Compound, Space group, Functional, Result
InAuEr, P-62m, r2SCAN meta-GGA, imaginary part of the interband dielectric function at 3 eV 17; imaginary part of the interband dielectric function at 5 eV 5.7
Zr3ScO, Pm-3m, r2SCAN meta-GGA, imaginary part of the interband dielectric function at 0.5 eV 43; imaginary part of the interband dielectric function at 0.75 eV 38; imaginary part of the interband dielectric function at 1 eV 25; imaginary part of the interband dielectric function at 1.25 eV 23; imaginary part of the interband dielectric function at 1.5 eV 22; imaginary part of the interband dielectric function at 2 eV 35
Pt5ScSb, P4/mmm, r2SCAN meta-GGA, imaginary part of the interband dielectric function at 0.5 eV 29; imaginary part of the interband dielectric function at 0.75 eV 38; imaginary part of the interband dielectric function at 1 eV 26; imaginary part of the interband dielectric function at 1.25 eV 34; imaginary part of the interband dielectric function at 1.5 eV 46; imaginary part of the interband dielectric function at 2 eV 45
RuCoMg2La6, Fm-3m, r2SCAN meta-GGA, imaginary part of the interband dielectric function at 0.5 eV 76; imaginary part of the interband dielectric function at 0.75 eV 50; imaginary part of the interband dielectric function at 1 eV 40; imaginary part of the interband dielectric function at 1.25 eV 23; imaginary part of the interband dielectric function at 1.5 eV 18; imaginary part of the interband dielectric function at 2 eV 14
SnInPd2Ba, P4/nmm, r2SCAN meta-GGA, imaginary part of the interband dielectric function at 3 eV 6.0; imaginary part of the interband dielectric function at 5 eV 5.4
MoScB4, P6/mmm, r2SCAN meta-GGA, imaginary part of the interband dielectric function at 3 eV 12; imaginary part of the interband dielectric function at 5 eV 10
SnRu5Ti4, P4/mmm, r2SCAN meta-GGA, imaginary part of the interband dielectric function at 3 eV 29; imaginary part of the interband dielectric function at 5 eV 14
SnSc2N, R-3m, r2SCAN meta-GGA, imaginary part of the interband dielectric function at 0.5 eV 47; imaginary part of the interband dielectric function at 0.75 eV 34; imaginary part of the interband dielectric function at 1 eV 30; imaginary part of the interband dielectric function at 1.25 eV 23; imaginary part of the interband dielectric function at 1.5 eV 18; imaginary part of the interband dielectric function at 2 eV 14
Sn8MgSr2, P4/mmm, r2SCAN meta-GGA, imaginary part of the interband dielectric function at 3 eV 6.7; imaginary part of the interband dielectric function at 5 eV 5.4
Al3Pt2Ca, P6/mmm, r2SCAN meta-GGA, imaginary part of the interband dielectric function at 0.5 eV 118; imaginary part of the interband dielectric function at 0.75 eV 76; imaginary part of the interband dielectric function at 1 eV 43; imaginary part of the interband dielectric function at 1.25 eV 29; imaginary part of the interband dielectric function at 1.5 eV 22; imaginary part of the interband dielectric function at 2 eV 9.0
Ir4NiY5, P4/mmm, r2SCAN meta-GGA, imaginary part of the interband dielectric function at 3 eV 10; imaginary part of the interband dielectric function at 5 eV 12
Sc4MgIr2Cu, R-3m, r2SCAN meta-GGA, imaginary part of the interband dielectric function at 0.5 eV 55; imaginary part of the interband dielectric function at 0.75 eV 40; imaginary part of the interband dielectric function at 1 eV 30; imaginary part of the interband dielectric function at 1.25 eV 17; imaginary part of the interband dielectric function at 1.5 eV 11; imaginary part of the interband dielectric function at 2 eV 12
SnCa4Sb, P4/mmm, r2SCAN meta-GGA, imaginary part of the interband dielectric function at 0.5 eV 0.19; imaginary part of the interband dielectric function at 0.75 eV 0.08; imaginary part of the interband dielectric function at 1 eV 0.16; imaginary part of the interband dielectric function at 1.25 eV 3.5; imaginary part of the interband dielectric function at 1.5 eV 2.5; imaginary part of the interband dielectric function at 2 eV 4.7
Ti3Ni12Sb, P4/mmm, r2SCAN meta-GGA, imaginary part of the interband dielectric function at 0.5 eV 22; imaginary part of the interband dielectric function at 0.75 eV 55; imaginary part of the interband dielectric function at 1 eV 38; imaginary part of the interband dielectric function at 1.25 eV 47; imaginary part of the interband dielectric function at 1.5 eV 55; imaginary part of the interband dielectric function at 2 eV 37
Au3Sc, Pmmn, r2SCAN meta-GGA, imaginary part of the interband dielectric function at 3 eV 11; imaginary part of the interband dielectric function at 5 eV 9.1
V5NbC3, C2/m, r2SCAN meta-GGA, imaginary part of the interband dielectric function at 0.5 eV 62; imaginary part of the interband dielectric function at 0.75 eV 40; imaginary part of the interband dielectric function at 1 eV 35; imaginary part of the interband dielectric function at 1.25 eV 32; imaginary part of the interband dielectric function at 1.5 eV 27; imaginary part of the interband dielectric function at 2 eV 22
AlMo2, P-3m1, r2SCAN meta-GGA, imaginary part of the interband dielectric function at 3 eV 23; imaginary part of the interband dielectric function at 5 eV 13
TaAu8, I4/mmm, r2SCAN meta-GGA, imaginary part of the interband dielectric function at 0.5 eV 107; imaginary part of the interband dielectric function at 0.75 eV 65; imaginary part of the interband dielectric function at 1 eV 38; imaginary part of the interband dielectric function at 1.25 eV 29; imaginary part of the interband dielectric function at 1.5 eV 24; imaginary part of the interband dielectric function at 2 eV 13
Hf4C2PS, P-6m2, r2SCAN meta-GGA, imaginary part of the interband dielectric function at 0.5 eV 8.9; imaginary part of the interband dielectric function at 0.75 eV 14; imaginary part of the interband dielectric function at 1 eV 19; imaginary part of the interband dielectric function at 1.25 eV 22; imaginary part of the interband dielectric function at 1.5 eV 21; imaginary part of the interband dielectric function at 2 eV 14
LuCu5, F-43m, r2SCAN meta-GGA, imaginary part of the interband dielectric function at 3 eV 8.3; imaginary part of the interband dielectric function at 5 eV 7.2
CaIn5Ga, P4/mmm, r2SCAN meta-GGA, imaginary part of the interband dielectric function at 3 eV 11; imaginary part of the interband dielectric function at 5 eV 2.6
Ru2Ba2Si2C, C2/m, r2SCAN meta-GGA, imaginary part of the interband dielectric function at 0.5 eV 15; imaginary part of the interband dielectric function at 0.75 eV 19; imaginary part of the interband dielectric function at 1 eV 15; imaginary part of the interband dielectric function at 1.25 eV 11; imaginary part of the interband dielectric function at 1.5 eV 12; imaginary part of the interband dielectric function at 2 eV 11
Ga2Pd7La3, I4/mmm, r2SCAN meta-GGA, imaginary part of the interband dielectric function at 3 eV 15; imaginary part of the interband dielectric function at 5 eV 7.5
In3MgLa4, I4/mmm, r2SCAN meta-GGA, imaginary part of the interband dielectric function at 0.5 eV 23; imaginary part of the interband dielectric function at 0.75 eV 33; imaginary part of the interband dielectric function at 1 eV 45; imaginary part of the interband dielectric function at 1.25 eV 40; imaginary part of the interband dielectric function at 1.5 eV 28; imaginary part of the interband dielectric function at 2 eV 21
Rh3BaP2, C2/m, r2SCAN meta-GGA, imaginary part of the interband dielectric function at 0.5 eV 58; imaginary part of the interband dielectric function at 0.75 eV 40; imaginary part of the interband dielectric function at 1 eV 30; imaginary part of the interband dielectric function at 1.25 eV 22; imaginary part of the interband dielectric function at 1.5 eV 23; imaginary part of the interband dielectric function at 2 eV 17
Sc4Cu3Au, Pmmm, r2SCAN meta-GGA, imaginary part of the interband dielectric function at 0.5 eV 72; imaginary part of the interband dielectric function at 0.75 eV 31; imaginary part of the interband dielectric function at 1 eV 13; imaginary part of the interband dielectric function at 1.25 eV 8.1; imaginary part of the interband dielectric function at 1.5 eV 7.3; imaginary part of the interband dielectric function at 2 eV 6.4
RhKP, P4/nmm, r²SCAN+rVV10, imaginary part of the interband dielectric function at 0.5 eV 8.1; imaginary part of the interband dielectric function at 0.75 eV 13; imaginary part of the interband dielectric function at 1 eV 17; imaginary part of the interband dielectric function at 1.25 eV 12; imaginary part of the interband dielectric function at 1.5 eV 6.3; imaginary part of the interband dielectric function at 2 eV 4.3
tellurium, Pm-3m, r²SCAN+rVV10, imaginary part of the interband dielectric function at 0.5 eV 66; imaginary part of the interband dielectric function at 0.75 eV 16; imaginary part of the interband dielectric function at 1 eV 5.9; imaginary part of the interband dielectric function at 1.25 eV 2.9; imaginary part of the interband dielectric function at 1.5 eV 1.6; imaginary part of the interband dielectric function at 2 eV 0.68
LiYGa4, P-6m2, r2SCAN meta-GGA, imaginary part of the interband dielectric function at 3 eV 25; imaginary part of the interband dielectric function at 5 eV 7.9
Nb3CuAl3Si2, P-62m, r2SCAN meta-GGA, imaginary part of the interband dielectric function at 0.5 eV 20; imaginary part of the interband dielectric function at 0.75 eV 26; imaginary part of the interband dielectric function at 1 eV 25; imaginary part of the interband dielectric function at 1.25 eV 27; imaginary part of the interband dielectric function at 1.5 eV 37; imaginary part of the interband dielectric function at 2 eV 27
AlAgCu2, Pmmn, r2SCAN meta-GGA, imaginary part of the interband dielectric function at 3 eV 11; imaginary part of the interband dielectric function at 5 eV 4.7
ZrW2B4, Immm, r2SCAN meta-GGA, imaginary part of the interband dielectric function at 0.5 eV 63; imaginary part of the interband dielectric function at 0.75 eV 51; imaginary part of the interband dielectric function at 1 eV 45; imaginary part of the interband dielectric function at 1.25 eV 34; imaginary part of the interband dielectric function at 1.5 eV 27; imaginary part of the interband dielectric function at 2 eV 21